First-principles data

| compound | space group | system | method | remark | result |
|---|---|---|---|---|---|
| LiIr | P-6m2 | r2SCAN structure | r²SCAN with spin–orbit coupling + Boltzmann transport with a constant mean free path | the same calculation in r2SCAN missed its lab check; so anisotropic that a polycrystal's value can lie far from the mean; numerically unsure, as it hardly conducts in one direction | ordinary low-field Hall coefficient R<sub>H</sub> for B ∥ a at 295 K (negative for electrons) -3.47 ×10⁻¹⁰ m³/C; low-field ordinary R<sub>H</sub> (295 K, H ∥ c) -0.999 ×10⁻¹⁰ m³/C; direction-averaged ordinary low-field Hall coefficient R<sub>H</sub> at 295 K (negative for electrons) -2.65 ×10⁻¹⁰ m³/C |
| orthorhombic BaNi<sub>2</sub>P<sub>4</sub> | - | r2SCAN-optimized geometry with lattice parameters a < b < c | r²SCAN with spin–orbit coupling + Boltzmann transport with a constant mean free path | the same calculation in r2SCAN missed its lab check | ordinary low-field Hall coefficient R<sub>H</sub> for B ∥ a at 295 K (negative for electrons) 3.25 ×10⁻¹⁰ m³/C; ordinary low-field Hall coefficient R<sub>H</sub> for B ∥ b at 295 K (negative for electrons) 7.02 ×10⁻¹⁰ m³/C; low-field ordinary R<sub>H</sub> (295 K, H ∥ c) 2.92 ×10⁻¹⁰ m³/C; direction-averaged ordinary low-field Hall coefficient R<sub>H</sub> at 295 K (negative for electrons) 4.40 ×10⁻¹⁰ m³/C |
| YRuSi | Pnma, #62 | r2SCAN-optimized geometry with lattice parameters b < a < c | r²SCAN + Boltzmann transport with a constant mean free path | this method missed its lab check; so anisotropic that a polycrystal's value can lie far from the mean | ordinary low-field Hall coefficient R<sub>H</sub> for B ∥ a at 295 K (negative for electrons) 4.01 ×10⁻¹⁰ m³/C; ordinary low-field Hall coefficient R<sub>H</sub> for B ∥ b at 295 K (negative for electrons) 9.26 ×10⁻¹⁰ m³/C; low-field ordinary R<sub>H</sub> (295 K, H ∥ c) 5.89 ×10⁻¹⁰ m³/C; direction-averaged ordinary low-field Hall coefficient R<sub>H</sub> at 295 K (negative for electrons) 6.39 ×10⁻¹⁰ m³/C |
| Y<sub>2</sub>Cu<sub>2</sub>In | P4/mbm, #127 | structure optimized with r2SCAN | HSE06 + Boltzmann transport with a constant relaxation time | the same calculation in r2SCAN missed its lab check on Hall coefficients for a constant mean free path | ordinary low-field Hall coefficient R<sub>H</sub> for B ∥ a at 295 K (negative for electrons) 1.37 ×10⁻¹⁰ m³/C; low-field ordinary R<sub>H</sub> (295 K, H ∥ c) 3.00 ×10⁻¹⁰ m³/C; direction-averaged ordinary low-field Hall coefficient R<sub>H</sub> at 295 K (negative for electrons) 1.91 ×10⁻¹⁰ m³/C |